Task: estimate the r2SCAN result for rocksalt ZrP.
Answer: net magnetization 0.00 μB per atom

Task: estimate the r2SCAN result for Ti6V9Al (Pm-3m).
Answer: net magnetization 0.00 μB per atom

Q: What does r2SCAN+rVV10 give for MnNH·NH3 (P2_1/c)?
A: The shear modulus G is 16 GPa and the tensile modulus is 39 GPa.

Task: estimate the r2SCAN result for Cu2SiO3 (I4/mmm).
Answer: net magnetization 0.00 μB per atom

Q: What does r2SCAN give for Mn2GaSi (P4mm)?
A: The theoretical density is 6.24 g/cm3, the decomposition energy ΔEd (compound minus competing phases) is 109 meV atom⁻¹, the crystal binding energy relative to isolated atoms is 3.69 eV per atom and the Fermi-level density of states is 0.37 per eV per atom.

Task: estimate the revTPSS result for Ti2VMn (Fm-3m).
Answer: net magnetization 0.00 μB per atom

Q: What does r2SCAN+rVV10 give for LiMgPdSn-type FeCoRuSi?
A: The theoretical density is 8.57 g/cm3, the decomposition energy ΔEd (compound minus competing phases) is 31 meV atom⁻¹, the crystal binding energy relative to isolated atoms is 5.77 eV per atom and the Fermi-level density of states is 0.22 per eV per atom.

Q: What does r2SCAN+rVV10 give for Li3LaAs2 (P-3m1)?
A: The net magnetization is 0.00 μB per atom.

Task: estimate the r2SCAN result for Ag2IrWO6 (P-1).
Answer: V/N 13.6 A^3/atom

Q: What does r2SCAN give for Co2FeSi (Fm-3m)?
A: The shear modulus G is 124 GPa and the tensile modulus is 315 GPa.

Task: estimate the r2SCAN+rVV10 result for TiRuTeO7 (P2_1/c).
Answer: net magnetization 0.00 μB per atom

Q: What does r2SCAN give for Sc48AgZn7Ga8C16 (Fm-3m)?
A: The ΔHf is -0.64 eV per atom.